First-principles data

We ran RPBE//r2SCAN+rVV10 on the reaction O-InMe2* → O-In(CH2)* + CH4 (hydrogen transfer between ligands; following O-H* + InMe3 → O-InMe2* + CH4; the grafted In is bonded to one O and one OH of the surface) on hydroxylated bixbyite In2O3(111), with 3.4 bridging OH per nm² (1.78 nm² cell) (remark: not checked against measurements; charge probably enters the slab's conduction band, so it's sensitive to the k-mesh and method) and found that its reaction energy with products at infinite separation is 1.11 eV, its ΔE(ads. products), pre-desorption reaction energy is 1.25 eV and its product desorption energy is -0.13 eV.

We ran r²SCAN on an O vacancy plus Cl close to the interface between SiO2 and a polar face of GaN (0.7 Å inside the a-SiO2 layer, measured from interface 1 with the Ga-face (0001) of GaN) (remark: one site in one model; shallow levels aren't counted; includes a wider rearrangement of the stack) and found that its preferred charge state in the p-type limit (Fermi level at the GaN VBM) is 1 e and its most stable defect charge when the Fermi energy is at the bottom of the GaN conduction band is -1 e.

When interstitial Li at the P core of the perfect 60° dislocation in GaP (gallium phosphide) (F-43m, no. 216) (Burgers vector 1/2⟨110⟩, line along ⟨110⟩, glide plane (111), core structure: glide set, with a 5/7 ring and a single period, one defect per 15.4 Å of line) is calculated with dielectric-dependent r2SCAN hybrid on r2SCAN geometries (remark: the same calculation in r2SCAN missed its lab check in Si; includes the potential of a charged line, which depends on the cell), the segregation energy to the dislocation for charge state +1, sign chosen so that positive means attraction is 0.80 eV.

When an Ir_i center in wurtzite gallium nitride (charge +2, spin 1/2, about Cs symmetry, nucleus: Ga with 4 N at 1.90 to 1.92 Å, 3.49 Å from the atom with the most spin) is calculated with HSE06 (remark: this charge is never the stable one), the e²qQ/h for ⁶⁹Ga is 26.4 MHz, the η_EFG is 0.26, the Voronoi atomic spin population ρ is 0.012 electrons, the integrated p spin density inside the atomic PAW sphere is 0.005 electrons and the d-orbital spin population in the atom's PAW sphere is 0.006 electrons.

We ran optB86b-vdW on r2SCAN geometries on dissolved Re in AlSc (Pm-3m, no. 221) (chemical potentials bounded by the elemental phases or spontaneous vacancy formation, competing compounds not considered) (remark: the same calculation in r2SCAN missed its lab check) and found that its Sc-rich equilibrium activation enthalpy of diffusion via V_Al, with its most stable site as the zero of energy is 3.43 eV and its activation energy for Al-vacancy-mediated diffusion at equilibrium under Al-rich conditions, referenced to the most stable site is 4.38 eV.

When an O atom (bonded to 1 In and 2 Ga; to 2 Ga without the defect; 2.88 Å from the defect) at interstitial H (charge -1; as H on metal; nearest metals In at 1.8 Å, Ga at 2.5 Å, Ga at 2.7 Å, Ga at 2.9 Å and Ga at 3.0 Å) in amorphous In-Ga oxide (In:Ga = 1:5) is calculated with LAK on r2SCAN geometries (remark: such values missed their lab check; a learned potential made the glass; usually not the lowest form at this charge; the sign means little, as η is near 1), the ¹⁷O QCC (C_Q) is -3.93 MHz.

When H-terminated 4H-SiC(0001) (one H per top Si) with 1.0 H per nm² replaced by Cl (simulation cell with a 0.98 nm² cross-section parallel to the surface) is calculated with HSE06//r2SCAN+rVV10 (remark: on the hexagonally stacked one of this polytype's two terraces; r2SCAN+rVV10 missed its lab check on level shifts), the vacuum level shift relative to the unmodified surface, referenced to the electrostatic potential deep in the slab is 0.17 eV.

We ran harmonic transition-state theory on rev-vdW-DF2 on the reaction Si3H8* → SiH3SiH2* + SiH3* on Si-terminated tetragonal MoSi2(112) precovered with 8.1 Cl per nm² (1.24 nm² of surface per periodic cell) (remark: this method missed its lab check on clean surfaces' barriers; the surface itself rearranges; the layer rearranges into a higher form than its reference, and a lower one may exist; the layer has a lower arrangement that the search missed; may include a further rebuilding of the surface; DFT didn't follow the whole path) and found that its common logarithm of the rate constant of the back reaction in s⁻¹ per site, at 300 °C and unit coverages is -3.5.

When the reaction Li* + F* + Htfac(g) → Li vacancy + Li(tfac)(g) + HF(g) (tfac = trifluoroacetylacetonate) at a top Li atom (originally bonded to 5 F) on LiF (100) (simulation cell with a 1.18 nm² cross-section parallel to the surface) is calculated with ωB97M-V//r2SCAN+rVV10 (remark: r2SCAN+rVV10 missed its lab check on which materials etch), the overall ΔE per removed atom is 3.16 eV.

We ran GGA-PBEsol on the band of the O-H stretch of OH bonded to Hf (one mode per cell) at the reacting site after the step Hf-O-H* + AlMe3 → Hf-O-AlMe2* + CH4 (earlier: HfCl4 binds at O-H and loses Cl as HCl, then H2O replaces the grafted group's Cl with OH, releasing HCl (three times)) on α-cristobalite SiO2(101) surface with 4.9 single silanol groups per nm² (cell covering 1.6 square nanometres) (remark: the product may have lower forms) and found that its mean bond length ⟨r⟩ of the stretching bonds is 0.968 Å.

We ran RPBE on a lone Bi adatom at a step of Cu(100) whose edge runs along a close-packed row and found that its energy change for attachment to the step from the lower terrace, relative to the terrace site is -0.251 eV.

We ran ωB97X-D3(BJ) on the gas-phase reaction BCl2NH2 + NH3 → BCl(NH2)2 + HCl and found that its entropy change from separated reactants to the transition state on the singlet potential energy surface at 298 K and 1 bar is -142.2 J/(mol K) and its ZPVE term in the enthalpy barrier for the singlet channel with respect to infinitely separated reactants is 6.3 kJ/mol.

We ran r²SCAN on an O atom (bonded to 3 In and 1 Ga; 2.91 Å from the defect) at an O vacancy holding two H (charge +2; as one H on metal and a hydroxyl; the missing O was bonded to 4 In; nearest metals In at 2.2 Å, In at 2.2 Å, In at 2.2 Å, In at 2.7 Å and In at 3.8 Å) in amorphous indium-gallium oxide (3:1 In:Ga) (remark: not checked against measurements; a learned potential made the glass; without the cell's charged background, about 0.2 eV higher per unit of positive charge; with the core hole its sign may differ) and found that its O 1s XPS binding energy shift (initial-state approximation) referenced to the mean of all O sites in the defect-free film is 0.58 eV and its initial-state contribution to the O 1s binding energy shift, referenced to the same atom with no defect present is 0.14 eV.

When the reaction O-H* + Sb(OEt)3 → O-Sb(OEt)2* + EtOH (first ligand exchange) on hydroxylated monoclinic HfO2(-111), with 2.3 terminal OH and 2.3 bridging OH per nm² (1.31 nm² cell) is calculated with ωB97M-V//r2SCAN+rVV10 (remark: r2SCAN+rVV10 missed its lab check on barriers; crowded by its periodic images; other bonds change too; the saddle may be that of another motion), the E_a (relative to the adsorbed state) is 0.47 eV, the relative energy of the transition state (zero = separated reactants) is -2.03 eV and the barrier for the back reaction of the adsorbed products is 0.25 eV.

We ran r2SCAN+rVV10 on the reaction O-H* + Zr(MeCp)2Me(OMe) → O-Zr(MeCp)2(OMe)* + CH4 (first ligand exchange) on hydroxylated m-ZrO2(-111) slab carrying 4.5 bridging OH groups per square nanometre (calculated in a cell of 1.33 square nanometers) (remark: includes a rearrangement of the surface) and found that its zero-point vibrational energy (ZPVE) correction to the adsorption energy prior to reaction is 0.03 eV.

We ran optB86b-vdW on r2SCAN geometries on Bi on Ti's site in TiSi2 (Cmcm) (remark: not checked against measurements) and found that its Bi impurity formation energy, referenced to bulk Bi and bulk Ti is 6.93 eV.

We ran ωB97M-V/SMD//B3LYP-D4 on the aqueous cleavage of the Si-O bond of Si(OH)3-OH by water (helped by acetic acid) (with 3 extra explicit water molecules and 1 M etchant, via an associative route) (remark: this method missed its lab check) and found that its free energy of the pre-reaction complex with respect to the isolated reactants at 25 °C is 12.1 kJ/mol, its Gibbs free energy of the first transition state (Si-O bond formation and 2 H transfers) relative to the separated reactants at 25 °C is 72.9 kJ/mol, its ΔG(INT) vs. separated reactants (adduct, 25 °C) is 51.2 kJ/mol, its ΔG(isolated reactants → transition state 2) for cleavage of the Si–O bond at 25 °C is 51.7 kJ/mol and its ΔG of the product complex vs. separated reactants (25 °C) is 13.1 kJ/mol.

We ran r2SCAN+rVV10 on interstitial oxygen near the interface between amorphous HfO2 and monolayer MoS2 (0.4 Å into the monolayer MoS2 from interface 1, bonded to 3 Hf at charge +1, bonded to 3 Hf at charge -2, Fermi level at the VBM of monolayer MoS2, against O2 molecules) (remark: one site in one model; the defect moves or rebonds away from this site; its depth differs with its charge; not checked against measurements) and found that its ΔE_f, charge state +1 is 0.13 eV.

We ran PBE0-D3(BJ)/SMD//B3LYP-D4 on the aqueous cleavage of the Si-Ge bond of Si(OH)3-GeH3 (a cluster model of SiGe) by HF with H3O⁺ (3 further explicit waters, etchant at 1 mol/L, its parts already together, associative path) (remark: this method missed its lab check; in ωB97M-V/SMD it lies below a neighboring minimum, so is no barrier from that side) and found that its ΔG‡ of TS3 (step with 2 H transfers) with respect to the separated reactants at 25 °C is 60.6 kJ/mol.

We ran rev-vdW-DF2//r2SCAN+rVV10 on the removal of one surface atom as SrCl2(g) on tetragonal SrTiO3(001) with a SrO top layer, originally bare, after O-to-Cl substitution of 2.5 O per nm² at 2 Cl per replaced O (simulation cell with a 1.21 nm² cross-section parallel to the surface) (remark: not checked against measurements; a rebuilt layer, which a real surface needn't reach; an upper bound) and found that its removal energy of the most easily removed site found, with surface species providing any ligands is 3.54 eV.

When the B_Al-Mg_Al complex in wurtzite aluminum nitride (charge +1, spin 1, about Cs symmetry, nucleus: Mg with 4 N at 1.99 to 2.35 Å, part of the defect, 2.88 Å from the atom with the most spin) is calculated with HSE06 (remark: the isotropic part lacks core polarization), the A_iso(²⁵Mg) is 4.36 MHz and the anisotropic ²⁵Mg hyperfine coupling constant b (A∥ = a + 2b) is -0.76 MHz.

When the N_O-N_O complex in rutile tin dioxide (P42/mnm, no. 136) (charge +1, spin 1/2, about C1 symmetry, nucleus: N with 1 N at 1.42 Å and 3 Sn at 2.14 to 2.23 Å, part of the defect, 1.42 Å from the atom with the most spin) is calculated with r2SCAN on HSE06 geometries (remark: this charge is never the stable one; in a test radical the isotropic part was over 25% off the all-electron value), the a_iso(¹⁴N) is 8.14 MHz and the nitrogen-14 anisotropic hyperfine parameter (A∥ − a)/2 is 9.50 MHz.

When the Hf_Al-Zr_Al complex in sapphire (alumina) (charge +1, spin 1/2, about C3 symmetry, nucleus: Hf with 6 O at 2.00 to 2.13 Å, part of the defect, 2.75 Å from the atom with the most spin) is calculated with HSE06, the Voronoi atomic spin population ρ is 0.248 electrons, the site-projected net spin of s character (PAW sphere) is 0.002 electrons, the integrated p spin density inside the atomic PAW sphere is 0.001 electrons and the d-orbital spin population in the atom's PAW sphere is 0.235 electrons.

We ran rev-vdW-DF2 on subsurface interstitial H under the Al/Ru-terminated RuAl(110) surface (the most weakly bound atom of an adsorbed layer of 10.5 H atoms/nm² (8 per cell), with the others left on the surface, most stable site 2.15 to 4.3 Å deep) and found that its maximal host-lattice displacement u_max produced jointly by all H atoms in the cell is 0.16 Å and its host-lattice strain energy per cell due to all H atoms is 0.42 eV.

When zinc blende GaN with Zn on 25% of the cation sites and Mo on 8.33% of the cation sites (stress-free, one quasi-random Ga32Zn12Mo4N48 cell) is calculated with GGA-PBEsol (remark: not checked against measurements), the lattice parameter a is 4.539 Å.

When perovskite SrZrO3:La,Li (1 La_Sr + 1 Li_Sr per 8 f.u.) (unstressed, most stable arrangement identified, Pm space group, pseudo-cubic notation with a ≤ b ≤ c) is calculated with GGA-PBEsol (remark: not checked against measurements), the lattice parameter a is 4.069 Å, the cell length b is 4.076 Å, the c is 4.081 Å, the formula unit volume V_fu is 67.66 Å³, the ⟨B–X–B⟩ angle (B = octahedral cation, X = bridging anion) is 152.9 ° and the largest deviation of α, β or γ from 90° is 0.9 °.

When Pt on Si's site next to Se on Si's site in diamond cubic Si (Fd-3m) (charge +1, spin 1/2, about C1 symmetry, nucleus: Si with 3 Si at 2.33 to 2.37 Å and 1 Pt at 2.34 Å, 2.34 Å from the atom with the most spin) is calculated with DD-PBE0 on HSE06 geometries (remark: sensitive to the k-mesh), the Voronoi atomic spin population ρ is 0.176 electrons.

We ran HSE06 ΔSCF on a Si atom (bonded to 3 Si at 2.33 to 2.38 Å; 2.1 Å from the defect's centre; 3.0 Å into the Si from the interface) at a Si vacancy (charge -2; 2.9 Å into the Si from the interface) in a stack of SiO2-covered Si(110) (remark: atoms' shifts narrowly missed their lab check; one small model of the interface; the frozen core made Si's shifts 12% too large in test molecules) and found that its ΔBE (Si 2p, same atom, with defect minus without) is -1.34 eV.

We ran PBEsol on r2SCAN geometries on an additional magnesium atom in the amorphous Zn2SiO4 matrix (lowest-energy site per supercell, averaged over supercells) (remark: not checked against measurements; a learned potential made the glass; charge or spin leaves the guest in some cells; a charge between them is left out, as it didn't stay on the guest) and found that its transition level (2+/0) above E_v is 2.01 eV.

When an O atom (bonded to 4 In at 2.04 to 2.24 Å) in amorphous In-Ga-Zn-O (In:Ga:Zn = 10:1:1) (pristine, quenched model 6) is calculated with r2SCAN with semicore states (remark: such values missed their lab check; a learned potential made the glass), the ¹⁷O QCC (C_Q) is -1.35 MHz.

When NbAl3 (niobium trialuminide) (I4/mmm, no. 139) (D022 structure, uniaxial tension along [001] at a constant hydrostatic pressure of 4 GPa, all other stress components relaxed, stress and strain measured from the hydrostatic state) is calculated with r²SCAN (remark: past the first instability in r2SCAN), the transverse strain ε_⊥ orthogonal to [100] and the load under an applied tensile strain of 32.5% is -2.2 %.

When the gas-phase reaction SiH(CH3)(OH)2 + H2O → SiH(OH)3 + CH4 is calculated with transition-state theory with Eckart tunneling on r2SCAN-D4//ωB97X-D3(BJ) (remark: the same calculation in ωB97M-V missed its lab check on rates), the log10 k_HPL at 100 °C (k in cm³/molecule/s) is -33.4, the log10 k_HPL at 200 °C (k in cm³/molecule/s) is -29.5, the log10 k_HPL at 300 °C (k in cm³/molecule/s) is -27.0 and the log10 k_HPL at 400 °C (k in cm³/molecule/s) is -25.1.